Formula, Case, Functional, Remark, Result
amorphous oxide of In and Ga in the atomic ratio 2:1, "O atom (of a hydroxyl; neighbours Ga at 1.99 Å (which has 5 O), Ga at 2.01 Å (6 O), In at 2.31 Å (6 O); H at 1.022 Å; 1.02 Å from the defect) at interstitial H (charge +1; as a hydroxyl; nearest metals Ga at 2.4 Å, Ga at 2.4 Å, Ga at 2.4 Å, In at 2.8 Å and In at 2.9 Å)", r²SCAN ΔSCF, "a learned potential made the glass; without the cell's charged background, about 0.2 eV higher per unit of positive charge", core-electron binding energy shift ΔCEBE of O 1s from the O mean in the defect-free film 1.32 eV
fluorinated (1̄11) face of monoclinic-phase HfO₂ carrying 18.3 fluorine atoms per square nanometer, "O atom (bonded to C and Al, and to Hf of the surface) of intact adsorbed AlMe2(OiPr), adsorption density 0.76 nm⁻²", PBEsol ΔSCF on r²SCAN+rVV10 geometries, "not checked against measurements; the surface is metastable, as it has a lower form; a bond of the surface opens", ΔBE(O 1s) vs. O bonded to C and Al in AlMe2(OiPr)(g) 2.31 eV
SiO₂ layer on the 4H-SiC(112̄0) surface, O atom (bonded to 3 Si at 1.76 to 1.86 Å; 3.6 Å from the defect's centre; 3.5 Å into the amorphous SiO2 from the interface) at an O vacancy (charge +2; 2.0 Å into the amorphous SiO2 from the interface) in a stack, PBEsol ΔSCF on HSE06 geometries, atoms' shifts narrowly missed their lab check; one small model of the interface; atoms move off their sites; a final state kept from drawing electrons into an empty level, "O 1s core-electron binding energy shift (ΔCEBE), zeroed at the interior average of the amorphous SiO₂ film without the defect 2.63 eV; initial-state term of the O 1s XPS chemical shift, measured from the mean peak position within the amorphous SiO₂ layer of the model without the defect 3.48 eV; O 1s CLS, screening part (ref. mean line inside defect-free a-SiO₂) -0.85 eV"
a-Al₂O₃-coated a-InGa₃Zn₂O₈, "O atom (bonded to 1 H at 0.97 Å, 1 Al at 1.81 Å, 1 Ga at 2.13 Å and 1 Zn at 2.22 Å; bonded to the added H; 0.3 Å into the amorphous InGa3Zn2O8 from the interface) at interstitial H (charge +1; 0.9 Å into the amorphous InGa3Zn2O8 from the interface) in a stack", PBEsol ΔSCF on HSE06 geometries, atoms' shifts narrowly missed their lab check; one small model of the interface, O 1s CLS vs. the same atom with the defect absent 1.98 eV; initial-state term of ΔEB(O 1s) relative to the same atom in the defect-free model 1.53 eV; final-state term of ΔEB(O 1s) relative to the same atom in the defect-free model 0.45 eV
amorphous In-Ga-Zn oxide (In:Ga:Zn = 5:1:6), "O atom (neighbours Zn at 1.90 Å (which has 4 O), Zn at 1.90 Å (4 O), Zn at 2.00 Å (4 O), Zn at 2.05 Å (4 O)), defect-free, quenched sample 6", HSE06 ΔSCF on r²SCAN geometries, not checked against measurements; a learned potential made the glass, core-electron binding energy shift ΔCEBE of O 1s from the O mean in the defect-free film 0.03 eV
amorphous Ga-Zn oxide (Ga:Zn = 2:1), "O atom (neighbours Ga at 1.82 Å (which has 4 O), Ga at 1.86 Å (4 O), Zn at 1.96 Å (4 O); 3.9 Å from the defect) at an O vacancy with one H 2.3 Å away (charge -1; as H on metal; the missing O was bonded to 2 Ga and 1 Zn; the metals nearest to the vacant site are Zn at 1.2 Å, Ga at 1.7 Å, Ga at 2.5 Å, Ga at 3.0 Å and Ga at 3.1 Å)", r²SCAN ΔSCF, "not checked against measurements; a learned potential made the glass; metals trap two of the electrons; without the cell's charged background, about 0.2 eV higher per unit of positive charge", core-electron binding energy shift ΔCEBE of O 1s from the O mean in the defect-free film -0.40 eV
hexagonal lanthanum oxide, "La-site Cu, charge -2, atom: O with 1 Cu at 1.85 Å and 3 La at 2.39 to 2.46 Å, 1.8 Å from the defect", r²SCAN ΔSCF, such values missed their lab check, O 1s core-level shift relative to the same site in the perfect crystal 0.22 eV; ΔEB(O 1s) relative to the perfect-crystal O site average 0.35 eV; initial-state contribution to the O 1s core-level shift relative to the same site in the perfect crystal 0.22 eV; final-state term of the O 1s CLS (referenced to the equivalent site in the defect-free bulk) 0.00 eV
amorphous Ga-Zn oxide (Ga:Zn = 5:1), "O atom (neighbours Ga at 1.84 Å (which has 4 O), Ga at 1.84 Å (3 O), Zn at 1.89 Å (4 O); 2.61 Å from the defect) at an O vacancy holding one H (charge -1; as H on metal; the missing O was bonded to 3 Ga; nearest metals Ga at 1.8 Å, Ga at 1.8 Å, Ga at 1.9 Å, Zn at 3.6 Å and Ga at 3.6 Å)", HSE06 ΔSCF on r²SCAN geometries, "not checked against measurements; a learned potential made the glass; metals trap two of the electrons; without the cell's charged background, about 0.2 eV higher per unit of positive charge", core-electron binding energy shift ΔCEBE of O 1s from the O mean in the defect-free film -0.34 eV
pristine NiSi(010) in the Pnma setting with b as the smallest lattice parameter, "O atom (bonded to C and Si, and to Ni of the surface) of intact adsorbed Si(OEt)4, adsorption density 0.44 nm⁻²", RPBE ΔSCF on r²SCAN+rVV10 geometries, "not checked against measurements; the thin slab distorts; the surface is metastable, as it has a lower form", "core-level O 1s binding-energy shift (relative to O bonded to C and Si in gaseous Si(OEt)4, after adding the adsorbate-free surface's work function) 0.41 eV"
a-SiO₂-coated a-InGaZnO₄, "O atom (bonded to 1 H at 0.97 Å, 1 Si at 1.67 Å and 1 Zn at 2.05 Å; bonded to the added H; at the interface) at interstitial H (charge +1; 0.6 Å into the amorphous SiO2 from the interface) in a stack", HSE06 ΔSCF, atoms' shifts narrowly missed their lab check; one small model of the interface, "O 1s core-electron binding energy shift (ΔCEBE), zeroed at the interior average of the amorphous InGaZnO₄ film without the defect 3.69 eV"
amorphous oxide of Ga and Zn in the atomic ratio 1:1, "O atom (neighbours Ga at 1.90 Å (which has 4 O), Ga at 1.93 Å (3 O), Zn at 2.06 Å (4 O), Zn at 2.20 Å (4 O); 2.77 Å from the defect) at an O vacancy holding one H (charge +1; as H on metal; the missing O was bonded to 2 Ga and 1 Zn; nearest metals Ga at 1.8 Å, Ga at 2.7 Å, Zn at 3.0 Å, Zn at 3.5 Å and Ga at 3.6 Å)", LAK ΔSCF on r²SCAN geometries, "not checked against measurements; a learned potential made the glass; without the cell's charged background, about 0.2 eV higher per unit of positive charge", core-electron binding energy shift ΔCEBE of O 1s from the O mean in the defect-free film 0.90 eV
monoclinic zirconia, "pair made of Zr-site Si and Zr-site Sr, charge -2, atom: O with 1 Si at 1.61 Å, 1 Zr at 2.22 Å and 1 Sr at 2.43 Å, 1.6 Å from the defect", PBEsol ΔSCF on r²SCAN geometries, such values missed their lab check, O 1s core-level shift relative to the same site in the perfect crystal 0.07 eV; ΔEB(O 1s) relative to the perfect-crystal O site average -0.15 eV
amorphous Al₂O₃ with an orthorhombic Hf₀.₅Zr₀.₅O₂(100) overlayer, "O atom (bonded to 1 Al at 1.76 Å, 1 Hf at 2.09 Å and 1 Zr at 2.12 Å; 5.1 Å from the defect's centre; 0.1 Å into the orthorhombic Hf0.5Zr0.5O2 from the interface) at interstitial O (charge 0; 4.1 Å into the amorphous Al2O3 from the interface) in a stack", HSE06 ΔSCF, atoms' shifts narrowly missed their lab check; one small model of the interface; the alloy is an ordered stand-in; a lower structure may be missing, O 1s CLS vs. the same atom with the defect absent 0.02 eV
bare Ta(110), "O atom (bonded to 3 Ta of the surface; one of 3 alike) of reacted RuO4 (split into ORu (on Ta) and 3 × O (on Ta)), coverage 0.81 per nm²", RPBE ΔSCF on r²SCAN+rVV10 geometries, not checked against measurements; other products may be lower, O 1s binding energy shift relative to O bonded to Ru in gas-phase RuO₄ (work function of the adsorbate-free surface added) -3.93 eV